Relaxed structures from a DFT study of In on Ga's site next to a vacancy of N in GaN (P63mc)

They can include metastable forms and reference structures, such as a clean host or a free molecule. Learned potentials proposed many of the starting structures, and made any amorphous part.

A periodic cell (Ga149InN149, charge +2, net moment 1 μB), relaxed in DD-r2SCAN (18.4% exact exchange):
299
Lattice="15.8551 0 0 -7.9275 13.7309 0 0 0 15.4707" pbc="T T T"
Ga 6.389 1.839 0.007
Ga 9.512 1.836 0
Ga 12.636 1.839 0.007
Ga -1.614 4.607 0.007
Ga 1.585 4.59 0.022
Ga 4.783 4.607 0.007
Ga 7.935 4.585 0
Ga 11.09 4.585 0
Ga -3.173 7.323 -0.001
Ga 0.002 7.326 0.001
Ga 3.168 7.326 0.001
Ga 6.343 7.323 -0.001
Ga -4.744 10.051 -0.001
Ga 7.913 10.051 -0.001
Ga -3.117 12.793 0.01
Ga 0.016 12.81 0.002
Ga 3.154 12.81 0.002
Ga 6.287 12.793 0.01
Ga -0.221 1.947 0.099
Ga 3.391 1.947 0.098
N 6.339 1.831 1.945
N 9.512 1.834 1.942
N 12.685 1.832 1.945
N -1.585 4.577 1.944
N 4.755 4.577 1.944
N 7.927 4.579 1.942
N 11.098 4.579 1.942
N -3.172 7.325 1.941
N -0.001 7.322 1.943
N 3.171 7.322 1.943
N 6.342 7.325 1.941
N 9.512 7.33 1.94
N -4.758 10.081 1.941
N -1.586 10.07 1.941
N 1.585 10.069 1.942
N 4.755 10.07 1.941
N 7.928 10.081 1.941
N -3.167 12.817 1.947
N 0.001 12.818 1.944
N 3.168 12.818 1.944
N 6.337 12.817 1.947
N -0.003 1.836 1.966
N 3.172 1.836 1.966
N 1.585 4.577 1.955
N -6.343 12.846 2.058
Ga 1.585 0.936 2.644
Ga 4.781 0.899 2.611
Ga 7.934 0.914 2.584
Ga 11.091 0.914 2.584
Ga 14.244 0.899 2.611
Ga -0.003 3.694 2.613
Ga 3.173 3.693 2.613
Ga 6.348 3.666 2.586
Ga 9.512 3.665 2.58
Ga 12.677 3.667 2.586
Ga -1.589 6.417 2.583
Ga 1.585 6.422 2.587
Ga 4.758 6.417 2.583
Ga 7.929 6.412 2.578
Ga 11.096 6.412 2.578
Ga -3.17 9.155 2.578
Ga 0.001 9.155 2.579
Ga 3.169 9.155 2.579
Ga 6.34 9.155 2.578
Ga 9.512 9.158 2.579
Ga -4.74 11.895 2.609
Ga -1.574 11.894 2.584
Ga 1.585 11.897 2.581
Ga 4.744 11.894 2.584
Ga 7.909 11.895 2.609
N 4.755 0.918 4.538
N 7.927 0.917 4.523
N 11.098 0.917 4.523
N 14.27 0.918 4.538
N -0.002 3.664 4.54
N 3.172 3.664 4.54
N 6.342 3.663 4.524
N 9.512 3.663 4.521
N 12.683 3.663 4.524
N -1.586 6.409 4.523
N 1.585 6.408 4.526
N 4.756 6.409 4.523
N 7.927 6.409 4.52
N 11.098 6.409 4.52
N -3.172 9.156 4.52
N 0 9.154 4.52
N 3.17 9.154 4.52
N 6.342 9.156 4.52
N 9.512 9.157 4.521
N -4.753 11.902 4.543
N -1.585 11.901 4.524
N 1.585 11.9 4.522
N 4.755 11.901 4.524
N 7.923 11.902 4.543
N 1.585 0.934 4.562
Ga -0.008 1.839 5.186
Ga 3.178 1.839 5.186
Ga 6.35 1.836 5.163
Ga 9.512 1.834 5.158
Ga 12.675 1.836 5.164
Ga -1.595 4.585 5.165
Ga 1.585 4.587 5.172
Ga 4.765 4.585 5.165
Ga 7.93 4.581 5.157
Ga 11.095 4.581 5.157
Ga -3.174 7.325 5.156
Ga -0.002 7.326 5.159
Ga 3.172 7.326 5.159
Ga 6.344 7.325 5.156
Ga 9.512 7.324 5.154
Ga -4.756 10.063 5.162
Ga -1.585 10.067 5.156
Ga 1.585 10.069 5.156
Ga 4.754 10.067 5.156
Ga 7.926 10.063 5.162
Ga -6.343 12.816 5.17
Ga -3.164 12.812 5.17
Ga 0.003 12.816 5.158
Ga 3.167 12.816 5.158
Ga 6.334 12.812 5.17
N -0.002 1.832 7.127
N 3.172 1.832 7.127
N 6.345 1.833 7.104
N 9.512 1.832 7.101
N 12.68 1.833 7.104
N -1.589 4.578 7.106
N 1.585 4.579 7.111
N 4.758 4.578 7.106
N 7.927 4.578 7.1
N 11.097 4.578 7.1
N -3.172 7.322 7.099
N -0.001 7.322 7.102
N 3.171 7.322 7.102
N 6.342 7.322 7.099
N 9.512 7.322 7.097
N -4.756 10.066 7.103
N -1.585 10.068 7.098
N 1.585 10.068 7.099
N 4.755 10.068 7.098
N 7.926 10.066 7.103
N -6.343 12.817 7.118
N -3.167 12.815 7.11
N 0.001 12.817 7.1
N 3.169 12.816 7.1
N 6.337 12.815 7.11
Ga 1.585 0.914 7.744
Ga 4.769 0.914 7.732
Ga 7.931 0.914 7.734
Ga 11.093 0.914 7.734
Ga 14.256 0.914 7.732
Ga -0.004 3.673 7.736
Ga 3.174 3.673 7.736
Ga 6.346 3.664 7.737
Ga 9.512 3.663 7.733
Ga 12.679 3.664 7.737
Ga -1.588 6.412 7.735
Ga 1.585 6.415 7.737
Ga 4.757 6.412 7.735
Ga 7.928 6.408 7.732
Ga 11.097 6.408 7.732
Ga 9.512 9.148 7.73
Ga -3.167 9.15 7.731
Ga 0.001 9.154 7.733
Ga 3.169 9.154 7.733
Ga 6.337 9.15 7.731
Ga -4.75 11.893 7.728
Ga -1.578 11.895 7.732
Ga 1.585 11.898 7.731
Ga 4.748 11.895 7.732
Ga 7.92 11.893 7.728
N 1.585 0.911 9.723
N 4.768 0.914 9.68
N 7.93 0.914 9.679
N 11.095 0.914 9.679
N 14.257 0.914 9.68
N -0.002 3.67 9.685
N 3.172 3.67 9.685
N 6.343 3.662 9.683
N 9.512 3.662 9.679
N 12.682 3.662 9.683
N -1.585 6.407 9.681
N 1.585 6.407 9.682
N 4.755 6.407 9.68
N 7.927 6.407 9.678
N 11.098 6.407 9.678
N -3.166 9.149 9.675
N 6.336 9.149 9.675
N 9.512 9.149 9.674
N 0.001 9.151 9.678
N 3.169 9.151 9.678
N -4.748 11.891 9.679
N -1.579 11.895 9.676
N 1.585 11.897 9.676
N 4.749 11.895 9.676
N 7.918 11.891 9.679
Ga -0.033 1.846 10.266
Ga 3.202 1.846 10.266
Ga 6.355 1.834 10.31
Ga 9.512 1.833 10.308
Ga 12.669 1.834 10.31
Ga -1.595 4.584 10.312
Ga 1.585 4.585 10.311
Ga 4.765 4.584 10.312
Ga 7.93 4.579 10.31
Ga 11.095 4.579 10.31
Ga -3.172 7.321 10.308
Ga -0.001 7.325 10.311
Ga 3.171 7.325 10.311
Ga 6.342 7.321 10.308
Ga 9.512 7.319 10.309
Ga -4.752 10.05 10.299
Ga 7.922 10.05 10.299
Ga -1.582 10.064 10.308
Ga 1.585 10.067 10.309
Ga 4.752 10.064 10.308
Ga -6.343 12.773 10.266
Ga -3.156 12.81 10.297
Ga 0.005 12.813 10.307
Ga 3.165 12.813 10.307
Ga 6.326 12.81 10.297
N -4.754 10.053 12.243
N 7.923 10.053 12.243
N -3.156 12.818 12.242
N 6.325 12.818 12.242
N -0.016 1.832 12.262
N 3.186 1.832 12.262
N 6.344 1.832 12.26
N 9.512 1.833 12.255
N 12.681 1.832 12.26
N -1.585 4.572 12.262
N 1.585 4.571 12.264
N 4.755 4.572 12.262
N 7.927 4.577 12.258
N 11.098 4.577 12.258
N -3.17 7.317 12.255
N 0.001 7.319 12.258
N 3.169 7.319 12.258
N 6.34 7.317 12.255
N 9.512 7.321 12.256
N -1.584 10.066 12.255
N 1.585 10.067 12.255
N 4.754 10.066 12.255
N -6.343 12.781 12.27
N 0.004 12.816 12.253
N 3.166 12.816 12.253
Ga 1.585 0.906 12.532
Ga 4.779 0.902 12.877
Ga 7.935 0.911 12.883
Ga 11.09 0.911 12.883
Ga 14.245 0.902 12.877
Ga -0.003 3.676 12.881
Ga 3.173 3.676 12.881
Ga 6.348 3.664 12.888
Ga 9.512 3.663 12.888
Ga 12.677 3.664 12.888
Ga -1.586 6.411 12.885
Ga 1.585 6.413 12.89
Ga 4.756 6.411 12.885
Ga 7.928 6.408 12.888
Ga 11.097 6.408 12.888
Ga -3.165 9.144 12.886
Ga 6.334 9.144 12.886
Ga 9.512 9.148 12.884
Ga 0.002 9.151 12.888
Ga 3.167 9.151 12.888
Ga -4.71 11.868 12.856
Ga -1.569 11.892 12.884
Ga 1.585 11.895 12.886
Ga 4.738 11.892 12.884
Ga 7.879 11.868 12.856
N 4.766 0.904 14.832
N 7.935 0.91 14.831
N 11.09 0.91 14.831
N 14.259 0.904 14.832
N 0.007 3.656 14.835
N 3.163 3.656 14.835
N 6.341 3.661 14.838
N 9.512 3.662 14.834
N 12.684 3.661 14.838
N -1.582 6.409 14.832
N 1.585 6.396 14.838
N 4.752 6.409 14.832
N 7.927 6.411 14.834
N 11.098 6.411 14.834
N -3.162 9.147 14.831
N 0.004 9.148 14.833
N 3.166 9.148 14.833
N 6.332 9.147 14.831
N 9.512 9.166 14.832
N -4.651 11.871 14.784
N -1.556 11.895 14.83
N 1.585 11.894 14.831
N 4.726 11.895 14.83
N 7.821 11.871 14.784
In -6.343 12.917 15.427
Ga 9.512 7.327 15.468
Ga -1.576 10.062 15.468
Ga 1.585 10.066 15.469
Ga 4.746 10.062 15.468

A periodic cell (Ga149InN149, charge +1), relaxed in DD-r2SCAN (18.4% exact exchange):
299
Lattice="15.8551 0 0 -7.9275 13.7309 0 0 0 15.4707" pbc="T T T"
Ga 6.362 1.836 0.005
Ga 9.512 1.835 0
Ga 12.663 1.836 0.005
Ga -0.084 1.87 0.044
Ga 3.254 1.869 0.044
Ga -1.598 4.584 0.005
Ga 1.585 4.583 0.014
Ga 4.768 4.584 0.005
Ga 7.931 4.582 0
Ga 11.094 4.582 0
Ga -3.173 7.325 -0.001
Ga 0.001 7.323 0.001
Ga 3.169 7.323 0.001
Ga 6.342 7.325 -0.001
Ga 1.585 10.067 -0.001
Ga -3.134 12.796 0.002
Ga 0.011 12.813 0.002
Ga 3.159 12.813 0.002
Ga 6.303 12.796 0.002
N 6.34 1.832 1.945
N 9.512 1.833 1.943
N 12.685 1.832 1.945
N -1.585 4.577 1.945
N 4.754 4.577 1.945
N 7.926 4.579 1.943
N 11.098 4.579 1.943
N -3.172 7.325 1.942
N -0.001 7.322 1.944
N 3.17 7.322 1.944
N 6.342 7.325 1.942
N 9.512 7.329 1.941
N -4.758 10.08 1.941
N -1.585 10.07 1.941
N 1.585 10.069 1.943
N 4.755 10.07 1.941
N 7.928 10.08 1.941
N -3.167 12.818 1.943
N 0.001 12.817 1.945
N 3.169 12.817 1.945
N 6.337 12.818 1.943
N 0.003 1.834 1.956
N 3.166 1.834 1.956
N 1.585 4.577 1.951
N -6.343 12.849 2.027
Ga 1.585 0.93 2.642
Ga 4.768 0.907 2.592
Ga 7.93 0.915 2.581
Ga 11.094 0.915 2.581
Ga 14.257 0.907 2.592
Ga -0.002 3.678 2.596
Ga 3.172 3.678 2.596
Ga 6.345 3.665 2.583
Ga 9.512 3.664 2.579
Ga 12.68 3.665 2.583
Ga -1.588 6.414 2.58
Ga 1.585 6.416 2.584
Ga 4.758 6.414 2.58
Ga 7.928 6.412 2.577
Ga 11.096 6.412 2.577
Ga -3.173 9.158 2.575
Ga -0.001 9.155 2.578
Ga 3.17 9.155 2.578
Ga 6.343 9.158 2.575
Ga 9.512 9.161 2.575
Ga -4.756 11.905 2.586
Ga -1.581 11.898 2.581
Ga 1.585 11.899 2.58
Ga 4.751 11.898 2.581
Ga 7.926 11.905 2.586
N 4.754 0.918 4.53
N 7.927 0.917 4.523
N 11.098 0.917 4.523
N 14.271 0.918 4.53
N -0.002 3.664 4.532
N 3.171 3.664 4.532
N 6.341 3.663 4.524
N 9.512 3.663 4.522
N 12.683 3.663 4.524
N -1.586 6.409 4.523
N 1.585 6.408 4.525
N 4.756 6.409 4.523
N 7.927 6.409 4.521
N 11.098 6.409 4.521
N -3.172 9.155 4.519
N 0 9.154 4.521
N 3.17 9.154 4.521
N 6.342 9.155 4.519
N 9.512 9.157 4.52
N -4.754 11.903 4.532
N -1.585 11.902 4.523
N 1.585 11.9 4.523
N 4.755 11.902 4.523
N 7.924 11.903 4.532
N 1.585 0.932 4.564
Ga -0.008 1.838 5.179
Ga 3.177 1.838 5.179
Ga 6.345 1.834 5.16
Ga 9.512 1.833 5.157
Ga 12.679 1.834 5.16
Ga -1.591 4.582 5.162
Ga 1.585 4.582 5.166
Ga 4.761 4.582 5.162
Ga 7.929 4.58 5.157
Ga 11.096 4.58 5.157
Ga -3.173 7.325 5.154
Ga -0.002 7.325 5.158
Ga 3.171 7.325 5.158
Ga 6.343 7.325 5.154
Ga 9.512 7.325 5.153
Ga -4.756 10.069 5.156
Ga -1.586 10.069 5.154
Ga 1.585 10.069 5.156
Ga 4.756 10.069 5.154
Ga 7.926 10.069 5.156
Ga -6.343 12.814 5.162
Ga -3.169 12.814 5.162
Ga 0.001 12.816 5.157
Ga 3.169 12.816 5.157
Ga 6.338 12.814 5.162
N -0.003 1.833 7.12
N 3.173 1.833 7.12
N 6.343 1.832 7.103
N 9.512 1.832 7.101
N 12.682 1.832 7.103
N -1.587 4.577 7.105
N 1.585 4.577 7.109
N 4.757 4.577 7.105
N 7.927 4.577 7.101
N 11.098 4.577 7.101
N -3.172 7.322 7.099
N -0.001 7.322 7.102
N 3.17 7.322 7.102
N 6.341 7.322 7.099
N 9.512 7.322 7.098
N -4.756 10.068 7.101
N -1.585 10.068 7.098
N 1.585 10.069 7.1
N 4.755 10.068 7.098
N 7.926 10.068 7.101
N -6.343 12.816 7.11
N -3.169 12.817 7.106
N 0 12.816 7.1
N 3.169 12.816 7.1
N 6.339 12.817 7.106
Ga 1.585 0.914 7.738
Ga 4.763 0.915 7.736
Ga 7.929 0.915 7.734
Ga 11.096 0.915 7.734
Ga 14.262 0.915 7.736
Ga -0.003 3.668 7.739
Ga 3.173 3.668 7.739
Ga 6.344 3.663 7.736
Ga 9.512 3.663 7.734
Ga 12.681 3.663 7.736
Ga -1.587 6.41 7.735
Ga 1.585 6.411 7.736
Ga 4.757 6.41 7.735
Ga 7.927 6.408 7.733
Ga 11.097 6.408 7.733
Ga -3.169 9.152 7.731
Ga 0 9.154 7.733
Ga 3.17 9.154 7.733
Ga 6.339 9.152 7.731
Ga 9.512 9.151 7.729
Ga -4.754 11.896 7.73
Ga -1.582 11.897 7.731
Ga 1.585 11.899 7.732
Ga 4.751 11.897 7.731
Ga 7.924 11.896 7.73
N 1.585 0.912 9.699
N 4.761 0.915 9.683
N 7.928 0.915 9.679
N 11.097 0.915 9.679
N 14.264 0.915 9.683
N -0.001 3.663 9.688
N 3.171 3.663 9.688
N 6.342 3.661 9.682
N 9.512 3.662 9.679
N 12.683 3.661 9.682
N -1.585 6.406 9.681
N 1.585 6.406 9.682
N 4.755 6.406 9.681
N 7.927 6.407 9.678
N 11.098 6.407 9.678
N -3.168 9.15 9.675
N 0 9.152 9.678
N 3.169 9.152 9.678
N 6.338 9.15 9.675
N 9.512 9.15 9.673
N -4.753 11.896 9.68
N -1.582 11.897 9.676
N 1.585 11.898 9.677
N 4.751 11.897 9.676
N 7.922 11.896 9.68
Ga -0.013 1.834 10.291
Ga 3.183 1.834 10.291
Ga 6.349 1.832 10.312
Ga 9.512 1.832 10.311
Ga 12.676 1.832 10.312
Ga -1.591 4.58 10.314
Ga 1.585 4.581 10.313
Ga 4.761 4.58 10.314
Ga 7.929 4.578 10.312
Ga 11.096 4.578 10.312
Ga -3.172 7.321 10.311
Ga -0.001 7.323 10.312
Ga 3.171 7.323 10.312
Ga 6.342 7.321 10.311
Ga 9.512 7.321 10.31
Ga -4.755 10.057 10.302
Ga -1.584 10.066 10.31
Ga 1.585 10.068 10.31
Ga 4.754 10.066 10.31
Ga 7.924 10.057 10.302
Ga -6.343 12.794 10.289
Ga -3.162 12.811 10.302
Ga 0.003 12.814 10.309
Ga 3.167 12.814 10.309
Ga 6.332 12.812 10.302
N -4.755 10.056 12.244
N 7.924 10.056 12.244
N -3.159 12.817 12.244
N 6.328 12.817 12.244
N -0.005 1.827 12.269
N 3.175 1.827 12.269
N 6.342 1.831 12.26
N 9.512 1.832 12.257
N 12.683 1.831 12.26
N -1.584 4.571 12.262
N 1.585 4.572 12.263
N 4.754 4.571 12.262
N 7.927 4.576 12.258
N 11.098 4.576 12.258
N -3.17 7.318 12.256
N 0 7.319 12.258
N 3.17 7.319 12.258
N 6.34 7.318 12.256
N 9.512 7.321 12.256
N -1.585 10.066 12.255
N 1.585 10.067 12.256
N 4.755 10.066 12.255
N -6.343 12.794 12.266
N 0.003 12.816 12.254
N 3.167 12.816 12.254
Ga 1.585 0.906 12.723
Ga 4.772 0.904 12.885
Ga 7.932 0.913 12.888
Ga 11.093 0.913 12.888
Ga 14.253 0.904 12.885
Ga -0.001 3.669 12.887
Ga 3.171 3.669 12.887
Ga 6.346 3.662 12.891
Ga 9.512 3.662 12.89
Ga 12.679 3.662 12.891
Ga -1.586 6.408 12.89
Ga 1.585 6.411 12.891
Ga 4.756 6.408 12.89
Ga 7.928 6.408 12.89
Ga 11.097 6.408 12.89
Ga -3.168 9.147 12.89
Ga 6.338 9.147 12.89
Ga 0.001 9.152 12.889
Ga 3.169 9.152 12.89
Ga 9.512 9.151 12.887
Ga -4.722 11.875 12.87
Ga -1.574 11.895 12.886
Ga 1.585 11.897 12.889
Ga 4.744 11.895 12.886
Ga 7.892 11.875 12.87
N 4.757 0.91 14.836
N 7.929 0.914 14.835
N 11.096 0.914 14.835
N 14.267 0.91 14.836
N 0.01 3.645 14.837
N 3.159 3.645 14.837
N 6.34 3.661 14.838
N 9.512 3.663 14.836
N 12.684 3.661 14.838
N -1.582 6.402 14.836
N 1.585 6.398 14.837
N 4.752 6.402 14.836
N 7.927 6.41 14.835
N 11.098 6.41 14.835
N 0.002 9.148 14.834
N 3.168 9.148 14.834
N -3.169 9.152 14.835
N 6.339 9.152 14.835
N 9.512 9.165 14.832
N -4.68 11.888 14.795
N -1.561 11.896 14.831
N 1.585 11.896 14.833
N 4.73 11.896 14.831
N 7.85 11.888 14.795
In -6.343 13.101 15.367
Ga 9.512 7.331 15.468
Ga -4.757 10.079 15.467
Ga -1.582 10.064 15.468
Ga 4.752 10.064 15.468
Ga 7.927 10.079 15.467

A periodic cell (Ga149InN149, net moment 1 μB), relaxed in DD-r2SCAN (18.4% exact exchange):
299
Lattice="15.8551 0 0 -7.9275 13.7309 0 0 0 15.4707" pbc="T T T"
Ga 6.322 1.835 0.005
Ga 9.512 1.834 -0.001
Ga 12.703 1.835 0.005
Ga -1.589 4.583 0.005
Ga 1.585 4.595 0.011
Ga 4.758 4.583 0.005
Ga 7.927 4.578 0
Ga 11.098 4.578 0.001
Ga -0.002 7.331 0.001
Ga 3.171 7.331 0.001
Ga 0.005 12.82 0.001
Ga 3.165 12.82 0.001
Ga 0.048 1.884 0.084
Ga 3.122 1.884 0.084
N 6.342 1.836 1.947
N 9.512 1.835 1.943
N 12.683 1.836 1.947
N -1.587 4.587 1.949
N 4.757 4.587 1.949
N 7.927 4.581 1.945
N 11.098 4.581 1.945
N -3.174 7.33 1.942
N -0.002 7.33 1.945
N 3.171 7.33 1.945
N 6.344 7.33 1.942
N 9.512 7.33 1.939
N -4.76 10.084 1.934
N -1.587 10.076 1.939
N 1.585 10.075 1.943
N 4.756 10.076 1.939
N 7.929 10.084 1.934
N -3.168 12.825 1.94
N 0.001 12.821 1.945
N 3.169 12.821 1.945
N 6.337 12.825 1.94
N -0.014 1.855 2.014
N 3.184 1.855 2.014
N 1.585 4.589 1.956
N -6.343 12.866 1.989
Ga 1.585 0.942 2.634
Ga 4.768 0.916 2.596
Ga 7.928 0.92 2.578
Ga 11.096 0.92 2.578
Ga 14.257 0.916 2.596
Ga -0.004 3.691 2.61
Ga 3.174 3.691 2.61
Ga 6.342 3.667 2.582
Ga 9.512 3.666 2.579
Ga 12.683 3.667 2.582
Ga -1.59 6.419 2.58
Ga 1.585 6.422 2.584
Ga 4.759 6.419 2.58
Ga 7.928 6.414 2.575
Ga 11.096 6.414 2.575
Ga -3.176 9.165 2.569
Ga -0.002 9.162 2.576
Ga 3.172 9.162 2.576
Ga 6.346 9.165 2.569
Ga 9.512 9.165 2.566
Ga -4.766 11.92 2.565
Ga -1.586 11.904 2.575
Ga 1.585 11.905 2.579
Ga 4.756 11.904 2.575
Ga 7.936 11.92 2.565
N 4.761 0.919 4.537
N 7.928 0.919 4.523
N 11.097 0.919 4.523
N 14.264 0.919 4.537
N -0.001 3.676 4.546
N 3.171 3.676 4.546
N 6.341 3.666 4.526
N 9.512 3.664 4.524
N 12.684 3.666 4.526
N -1.587 6.413 4.524
N 1.585 6.415 4.528
N 4.756 6.413 4.524
N 7.927 6.41 4.52
N 11.098 6.41 4.52
N -3.171 9.157 4.515
N 0 9.158 4.521
N 3.17 9.158 4.521
N 6.341 9.157 4.515
N 9.512 9.156 4.512
N -4.755 11.905 4.518
N -1.584 11.903 4.52
N 1.585 11.903 4.523
N 4.754 11.903 4.52
N 7.924 11.905 4.518
N 1.585 0.931 4.565
Ga -4.757 10.072 5.143
Ga 7.927 10.072 5.143
Ga -0.008 1.841 5.17
Ga 3.178 1.841 5.17
Ga 6.346 1.835 5.163
Ga 9.512 1.833 5.159
Ga 12.679 1.835 5.163
Ga -1.592 4.586 5.167
Ga 1.585 4.589 5.174
Ga 4.761 4.586 5.167
Ga 7.928 4.58 5.158
Ga 11.097 4.58 5.158
Ga -3.173 7.328 5.153
Ga -0.002 7.329 5.159
Ga 3.172 7.329 5.159
Ga 6.343 7.328 5.153
Ga 9.512 7.326 5.15
Ga -1.587 10.072 5.151
Ga 1.585 10.073 5.155
Ga 4.756 10.072 5.151
Ga -6.343 12.817 5.152
Ga -3.17 12.816 5.154
Ga 0 12.819 5.155
Ga 3.17 12.819 5.155
Ga 6.339 12.816 5.154
N -0.004 1.833 7.111
N 3.174 1.833 7.111
N 6.344 1.833 7.105
N 9.512 1.831 7.104
N 12.68 1.833 7.106
N -1.588 4.578 7.11
N 1.585 4.58 7.115
N 4.758 4.578 7.11
N 7.927 4.576 7.103
N 11.098 4.576 7.103
N -3.171 7.32 7.098
N -0.001 7.323 7.103
N 3.171 7.323 7.103
N 6.341 7.32 7.098
N 9.512 7.319 7.095
N -4.755 10.062 7.087
N -1.585 10.069 7.096
N 1.585 10.07 7.1
N 4.755 10.068 7.096
N 7.925 10.062 7.087
N -6.343 12.809 7.098
N -3.166 12.816 7.096
N 0.001 12.817 7.1
N 3.169 12.817 7.1
N 6.336 12.816 7.096
Ga 1.585 0.912 7.725
Ga 4.759 0.914 7.734
Ga 7.928 0.916 7.738
Ga 11.097 0.916 7.738
Ga 14.266 0.914 7.734
Ga -0.002 3.663 7.742
Ga 3.172 3.663 7.742
Ga 6.343 3.661 7.741
Ga 9.512 3.661 7.737
Ga 12.682 3.661 7.741
Ga -1.586 6.408 7.738
Ga 1.585 6.411 7.741
Ga 4.756 6.408 7.738
Ga 7.927 6.407 7.733
Ga 11.098 6.407 7.733
Ga -3.17 9.151 7.727
Ga -0.001 9.155 7.734
Ga 3.17 9.155 7.734
Ga 6.339 9.151 7.727
Ga 9.512 9.15 7.721
Ga -4.75 11.892 7.714
Ga -1.583 11.898 7.731
Ga 1.585 11.9 7.733
Ga 4.753 11.898 7.731
Ga 7.92 11.892 7.714
N 1.585 0.899 9.67
N 4.756 0.912 9.677
N 7.926 0.915 9.684
N 11.099 0.915 9.684
N 14.269 0.912 9.677
N 0.002 3.655 9.686
N 3.168 3.655 9.686
N 6.34 3.657 9.686
N 9.512 3.659 9.682
N 12.685 3.657 9.686
N -1.583 6.401 9.682
N 1.585 6.405 9.684
N 4.753 6.401 9.682
N 7.925 6.402 9.678
N 11.099 6.402 9.678
N -3.164 9.143 9.67
N 6.334 9.143 9.67
N 9.512 9.144 9.665
N 0.001 9.151 9.679
N 3.169 9.151 9.679
N -4.739 11.881 9.651
N -1.581 11.895 9.674
N 1.585 11.898 9.678
N 4.75 11.895 9.674
N 7.909 11.881 9.651
Ga -6.343 12.776 10.249
Ga 0.003 1.82 10.303
Ga 3.166 1.82 10.303
Ga 6.338 1.826 10.32
Ga 9.512 1.828 10.317
Ga 12.687 1.826 10.32
Ga -1.584 4.571 10.318
Ga 1.585 4.575 10.317
Ga 4.754 4.571 10.318
Ga 7.926 4.573 10.315
Ga 11.099 4.573 10.315
Ga -3.169 7.316 10.312
Ga 0 7.321 10.315
Ga 3.17 7.321 10.315
Ga 6.339 7.316 10.312
Ga 9.512 7.317 10.309
Ga -4.753 10.054 10.295
Ga -1.586 10.066 10.31
Ga 1.585 10.068 10.312
Ga 4.755 10.066 10.31
Ga 7.923 10.054 10.295
Ga -3.167 12.811 10.299
Ga 0.001 12.813 10.312
Ga 3.169 12.813 10.312
Ga 6.337 12.811 10.299
N -4.748 10.035 12.234
N 7.918 10.035 12.234
N -6.343 12.713 12.166
N -3.163 12.817 12.241
N 6.333 12.817 12.241
N 0.017 1.813 12.255
N 3.152 1.813 12.255
N 6.329 1.823 12.269
N 9.512 1.827 12.263
N 12.696 1.823 12.269
N -1.577 4.565 12.264
N 1.585 4.574 12.262
N 4.747 4.565 12.264
N 7.924 4.569 12.261
N 11.101 4.569 12.261
N -3.166 7.309 12.256
N 0 7.321 12.26
N 3.169 7.321 12.26
N 6.335 7.309 12.256
N 9.512 7.311 12.254
N -1.585 10.066 12.255
N 1.585 10.069 12.257
N 4.755 10.066 12.255
N 0.001 12.815 12.256
N 3.168 12.815 12.256
Ga 1.585 0.81 12.826
Ga -4.734 11.864 12.849
Ga 7.904 11.864 12.849
Ga 4.736 0.909 12.901
Ga 7.922 0.913 12.893
Ga 11.102 0.913 12.893
Ga 14.289 0.909 12.901
Ga 0.009 3.645 12.89
Ga 3.16 3.645 12.89
Ga 6.337 3.656 12.895
Ga 9.512 3.659 12.893
Ga 12.688 3.656 12.895
Ga -1.581 6.399 12.892
Ga 1.585 6.406 12.894
Ga 4.751 6.399 12.892
Ga 7.925 6.402 12.89
Ga 11.1 6.402 12.89
Ga -3.166 9.14 12.889
Ga 6.336 9.14 12.889
Ga 9.512 9.145 12.879
Ga 0 9.153 12.89
Ga 3.17 9.153 12.89
Ga -1.584 11.899 12.886
Ga 1.585 11.9 12.89
Ga 4.753 11.899 12.886
N 7.915 0.922 14.84
N 11.11 0.922 14.84
N 0.009 3.669 14.839
N 3.16 3.669 14.838
N 6.337 3.663 14.84
N 9.512 3.663 14.838
N 12.688 3.663 14.84
N -1.583 6.407 14.838
N 1.585 6.416 14.839
N 4.752 6.407 14.838
N 7.926 6.407 14.835
N 11.098 6.407 14.835
N -3.168 9.149 14.833
N 6.338 9.149 14.833
N 0 9.158 14.835
N 3.17 9.158 14.835
N 9.512 9.158 14.825
N -4.676 11.875 14.779
N -1.568 11.908 14.831
N 1.585 11.905 14.835
N 4.738 11.908 14.831
N 7.846 11.875 14.779
N 4.695 0.934 14.855
N 14.33 0.934 14.855
In -6.343 13.133 15.283
Ga -3.172 7.325 15.468
Ga 6.341 7.325 15.468
Ga 9.512 7.329 15.464
Ga -4.759 10.082 15.458
Ga -1.588 10.074 15.464
Ga 1.585 10.074 15.469
Ga 4.757 10.074 15.464
Ga 7.928 10.082 15.458
Ga -3.154 12.815 15.464
Ga 6.323 12.815 15.464
